Hg3UBr6 [Pnnm, no. 58] | r2SCAN+rVV10 | states at the Fermi level per eV per atom of its element (Hg 5d): 0.006 | states at the Fermi level per eV per atom of its element (U 6d): 0.011 | states at the Fermi level per eV per atom of its element (U 5f): 0.089 | states at the Fermi level per eV per atom of its element (Br 4p): 0.011
CsZn3F9 [P6/mmm, no. 191] | r²SCAN | volume: 14.1 Å³ per atom
C8H24Cl4N2Pd [P42/mnm, no. 136] | r2SCAN+rVV10 | field gradient Vzz (N): -0.018 ×10²¹ V/m² | field gradient's asymmetry (N): 0.00 | quadrupole coupling size (N): 0.0091 MHz | highest NQR line (N): 0.0068 MHz | field gradient Vzz (C): 4.15 ×10²¹ V/m² | field gradient's asymmetry (C): 0.04
V3MoGa2C2 [P3m1, no. 156] | r²SCAN | resistivity times mean free path along worst axis: 42.4 ×10⁻¹⁶ Ω m² | spin polarisation of current: 0.0 %
HoCuSi [P63/mmc, no. 194] | r²SCAN | colour CIELAB (L*): 77 | colour CIELAB (a*): 4 | colour CIELAB (b*): 23 | colour CIELAB (C*): 24
Pt3CuGa [C2/c, no. 15] | r²SCAN | elastic constant (C44): 76.8 GPa | elastic constant (C55): 47.1 GPa | elastic constant (C66): 83.1 GPa | elastic constant (C15): 39.4 GPa | elastic constant (C25): -34.0 GPa | elastic constant (C35): 25.1 GPa
digallium pentatelluride (Ga2Te5) [I4/m, no. 87] | r2SCAN+rVV10 | mean electron effective mass: 0.22 electron masses
La3Pt4Si2 [C2/m] | r²SCAN | plasma frequency: 2.96 eV | rms Fermi velocity: 3.89 ×10⁵ m/s | resistivity times mean free path: 24.7 ×10⁻¹⁶ Ω m² | lowest plasma frequency: 2.16 eV | highest plasma frequency: 3.76 eV | resistivity times mean free path along best axis: 17.0 ×10⁻¹⁶ Ω m²
Zr6As2O [C2/m, no. 12] | r²SCAN | interband ε2 (0.5 eV): 64 | interband ε2 (0.75 eV): 39 | interband ε2 (1 eV): 29 | interband ε2 (1.25 eV): 27 | interband ε2 (1.5 eV): 23 | interband ε2 (2 eV): 22
Rb3AsF6 [R3] | r2SCAN shifted to the HSE06 gap | onset of direct absorption at 1 per μm: 6.46 eV | calculated onset above band gap: 0.00 eV | onset of direct absorption at 10 per μm: 6.50 eV | direct absorption at 589 nm: 0.00 per μm | efficiency of an ideal solar cell 0.5 μm thick by direct absorption: 0.0 %
Cs2NaVO4 [P21/m, no. 11] | r²SCAN | elastic constant (C11): 64.6 GPa | elastic constant (C12): 12.2 GPa | elastic constant (C13): 28.7 GPa | elastic constant (C22): 72.2 GPa | elastic constant (C23): 21.6 GPa | elastic constant (C33): 63.5 GPa
Cs2TlSbF6 [R3, no. 146] | r²SCAN | energy above hull: 55 meV/atom | cohesive energy: 3.72 eV/atom | density: 5.24 g/cm³ | formation energy with spin-orbit coupling: -2.570 eV/atom